Formula	Space group	Case	Theory	Remark	Local moment of the impurity atom [μ_B]	Change in total magnetic moment due to the defect [μ_B]
hcp cobalt	P6<sub>3</sub>/mmc, hexagonal	Cu at a substitutional site	RPBE	-	0.1	-1.6
silver (Ag)	-	Ti–vacancy pair, in the lowest-energy configuration along its migration path	DFT-r2SCAN	a doubtful electronic state	1.5	2.3